{"compound": "H2 on acac-precovered Mo(110) (1.7 acac/nm²)", "system": "1.75 nm² cell, acac: acetylacetonate", "method": "r²SCAN+rVV10//rev-vdW-DF2", "remark": "the same calculation in rev-vdW-DF2 missed its lab check on clean surfaces; the search may have missed a lower arrangement of the layer", "adsorption energy (negative if bound) [eV]": -0.54}
{"compound": "F adatom on Rh(111) precovered with 11.9 F atoms per nm²", "system": "1.01 nm² surface supercell", "method": "optB88-vdW//rev-vdW-DF2", "remark": "the same calculation in rev-vdW-DF2 missed its lab check on clean surfaces", "adsorption energy (negative if bound) [eV]": -2.31, "change in adsorption energy from the clean surface (positive if weaker) [eV]": 1.43}
{"compound": "adsorbed AlCl3 on Al3Sc(111) (mixed Al/Sc termination, Br precoverage 7.7 nm⁻²)", "system": "1.16 nm² surface supercell", "method": "rev-vdW-DF2", "remark": "this method missed its lab check on clean surfaces", "adsorption energy (negative if bound) [eV]": -0.61}
{"compound": "Ru(Me-amd)2(CO)2 adsorbed on Ru(0001) precovered with 23.9 B per nm²", "system": "1.59 nm² cell, Me-amd: N,N'-dimethylacetamidinate", "method": "rev-vdW-DF2", "remark": "this method missed its lab check on clean surfaces; the surface itself rearranges; the search may have missed a lower arrangement of the layer", "adsorption energy (negative if bound) [eV]": -2.92}